DFT results

compound  symmetry  case  functional  remark  result
cubic BaTaO3  Pm-3m  -  DFT (r2SCAN)  -  DOS within ~0.4 eV of EF 0.226 states/eV per atom
tetragonal InSn  P4/mmm  -  DFT (PBE)  -  DOS within ~0.4 eV of EF 0.540 states/eV per atom; intraband plasma frequency ωp (isotropic average) 9.853 eV; Drude plasma frequency for light polarized in the basal plane 10.02 eV; c-axis Drude plasma frequency 9.505 eV; orientation-averaged ρλ product 7.168 10⁻¹⁶ Ω m²; (ρλ)_ab 6.965 10⁻¹⁶ Ω m²
tetragonal Pt5InP  P4/mmm  Zn-on-In substitution, 1 in every 4 substituted  DFT (PBEsol)  -  DOS within ~0.4 eV of EF 0.249 states/eV per atom
rhombohedral ordered Sn0.2Ge0.2Si0.6  R3m  -  DFT (r2SCAN)  -  DOS within ~0.4 eV of EF 0.038 states/eV per atom
tetragonal LaFeSi  P4/nmm  neutral native Fe interstitial, calculated in a cell of 24 atoms  DFT (LDA)  -  DOS within ~0.4 eV of EF 0.892 states/eV per atom
hexagonal Hf3As2S3  P-62m  -  DFT (PBEsol)  -  DOS within ~0.4 eV of EF 0.186 states/eV per atom
cubic ordered Hf0.25Zr0.75N  Pm-3m  -  MS2  -  DOS within ~0.4 eV of EF 0.315 states/eV per atom; mixing energy relative to ZrN and HfN in the Fm-3m structure 4.042 meV per atom
Cu3Sn  P63/mmc  In substituting for Sn, 1 in 6  DFT (r2SCAN)  -  DOS within ~0.4 eV of EF 0.260 states/eV per atom
orthorhombic Ta3CN2  Amm2  -  DFT (LDA)  -  DOS within ~0.4 eV of EF 0.226 states/eV per atom
monoclinic NbSnS3Se  Cm  N-on-S substitution (site 5 of 6), 1 in every 18 substituted  r2SCAN+D3(BJ)  -  DOS within ~0.4 eV of EF 0.218 states/eV per atom
orthorhombic FeCoPdNi  Pmmm  Au-on-Ni substitution, 25% Au substitution  MS2  -  DOS within ~0.4 eV of EF 0.422 states/eV per atom; spin polarisation in the vicinity of the Fermi level -33.35 %; M_tot per cell 23.42 μ_B; largest atomic spin magnetic moment 3.078 μ_B
A15 Mo3Os  -  -  r2SCAN+D3(BJ)-ATM  -  DOS within ~0.4 eV of EF 0.912 states/eV per atom
InGa2As2Sb  P3m1  neutral Ga-on-In antisite, 24-atom cell  DFT (PBE)  doubtful  DOS within ~0.4 eV of EF 0.036 states/eV per atom
trigonal Pt2S2SeTe  P3m1  -  DFT (r2SCAN)  -  DOS within ~0.4 eV of EF 0.216 states/eV per atom
orthorhombic CoNiSi4  Pmmn  Ga-on-Si substitution (10-fold site), 1 in every 16 substituted  DFT (PBEsol)  -  DOS within ~0.4 eV of EF 0.229 states/eV per atom
Nb2CAs MAX phase  P63/mmc  neutral Nb vacancy, 32-atom cell  rVV10  -  DOS within ~0.4 eV of EF 0.301 states/eV per atom